Simulation summary

formula & space group & method & remark & result & expt. \\
\hline
AlMn$_3$ & No. 139 & DFT (r2SCAN) & - & largest atomic moment 3.61 μB; magnetisation 0.44 T; size of the spin polarisation at Fermi level 79 % & - \\
Ni$_3$Cr$_3$V & No. 8 & DFT (r2SCAN) & the magnetic order is undecided & largest atomic moment 2.63 μB; magnetisation 0.07 T; size of the spin polarisation at Fermi level 0.00 % & - \\
ZrCrSe$_3$F & No. 164 & r²SCAN+rVV10 & - & largest atomic moment 3.02 μB; magnetisation 0.00 T; lead of parallel spins over the best other order -3 meV per magnetic atom & - \\
RuFe$_3$NbHf & No. 160 & DFT-PBEsol & - & largest atomic moment 1.54 μB; magnetisation 0.00 T; size of the spin polarisation at Fermi level 0.00 %; lead of parallel spins over the best other order -29 meV per magnetic atom & - \\
Fe$_8$Ni$_3$TeO$_{18}$ & No. 143 & r²SCAN+U & the magnetic order is undecided & largest atomic moment 3.96 μB; magnetisation 0.08 T; lead of parallel spins over the best other order -173 meV per magnetic atom & - \\
TiFe$_2$BaO$_6$ & No. 160 & r²SCAN+U & - & largest atomic moment 3.95 μB; magnetisation 0.12 T; lead of parallel spins over the best other order -139 meV per magnetic atom & - \\
Fe$_6$Ge$_2$Si & No. 189 & DFT (r2SCAN) & - & largest atomic moment 2.64 μB; magnetisation 1.40 T; size of the spin polarisation at Fermi level 52 %; lead of parallel spins over the best other order 50 meV per magnetic atom & - \\
RuSc$_2$FeTe$_6$ & No. 6 & r²SCAN+rVV10 & the magnetic order is undecided & largest atomic moment 3.33 μB; magnetisation 0.01 T; size of the spin polarisation at Fermi level 13 %; lead of parallel spins over the best other order -14 meV per magnetic atom & - \\
Hf2TiO5 & C2/m & r²SCAN+U & - & largest atomic moment 1.19 μB; magnetisation 0.00 T & - \\
VTiO$_3$ & No. 148 & r²SCAN+U & - & largest atomic moment 2.05 μB; magnetisation 0.00 T; lead of parallel spins over the best other order -211 meV per magnetic atom & - \\
Fe9B & P63/mmc & DFT (r2SCAN) & - & largest atomic moment 2.78 μB; magnetisation 2.37 T; size of the spin polarisation at Fermi level 21 %; lead of parallel spins over the best other order 63 meV per magnetic atom & - \\
Fe$_4$MnTi & No. 216 & DFT (r2SCAN) & - & largest atomic moment 3.64 μB; magnetisation 1.71 T; size of the spin polarisation at Fermi level 69 %; lead of parallel spins over the best other order 137 meV per magnetic atom & - \\
NiCr$_3$Si$_4$ & No. 146 & DFT (r2SCAN) & - & largest atomic moment 2.12 μB; magnetisation 0.00 T; size of the spin polarisation at Fermi level 0.00 %; lead of parallel spins over the best other order -10 meV per magnetic atom & - \\
orthorhombic dysprosium chromite & - & r²SCAN+U & 4f moments left out & largest atomic moment 2.37 μB; magnetisation 0.00 T; lead of parallel spins over the best other order -25 meV per magnetic atom & ordered moment 9.6 μB (for Dy, 1.5 K) \\
Sr2Nb2O5 & I4/mmm & DFT (r2SCAN) & - & largest atomic moment 0.26 μB; magnetisation 0.00 T; size of the spin polarisation at Fermi level 0.00 %; lead of parallel spins over the best other order -4.7 meV per magnetic atom & - \\
NiAg3 & P4/nmm & DFT (r2SCAN) & the magnetic order is undecided & largest atomic moment 0.71 μB; magnetisation 0.11 T; size of the spin polarisation at Fermi level 45 %; lead of parallel spins over the best other order 0.0 meV per magnetic atom & - \\
SnZnCuCrVMg & No. 12 & DFT (r2SCAN) & - & largest atomic moment 3.42 μB; magnetisation 0.00 T; size of the spin polarisation at Fermi level 0.00 % & - \\
MoMn$_2$O$_6$ & No. 162 & r²SCAN+U & - & largest atomic moment 4.00 μB; magnetisation 0.00 T; lead of parallel spins over the best other order -27 meV per magnetic atom & - \\
Nb3Mo9Mn8C4 & R32 & DFT (r2SCAN) & - & largest atomic moment 3.49 μB; magnetisation 0.00 T; size of the spin polarisation at Fermi level 0.00 %; lead of parallel spins over the best other order -149 meV per magnetic atom & - \\
CoWO4(CO2) & Pc, monoclinic & r²SCAN+U+rVV10 & - & largest atomic moment 2.59 μB; magnetisation 0.00 T; lead of parallel spins over the best other order -5.5 meV per magnetic atom & - \\
BPTeSe$_3$ & No. 1 & r²SCAN+rVV10 & the magnetic order is undecided & largest atomic moment 0.26 μB; magnetisation 0.01 T; size of the spin polarisation at Fermi level 53 % & - \\
Cr$_2$Cu$_2$GeO$_6$ & No. 12 & r²SCAN+U & - & largest atomic moment 2.41 μB; magnetisation 0.00 T; lead of parallel spins over the best other order -24 meV per magnetic atom & - \\
WMoO4 & Pmc21 & r²SCAN+U & - & largest atomic moment 1.73 μB; magnetisation 0.60 T; lead of parallel spins over the best other order 7 meV per magnetic atom & - \\
Ag$_2$OF & No. 51 & DFT (r2SCAN) & - & largest atomic moment 0.26 μB; magnetisation 0.00 T; size of the spin polarisation at Fermi level 0.00 %; lead of parallel spins over the best other order -12 meV per magnetic atom & - \\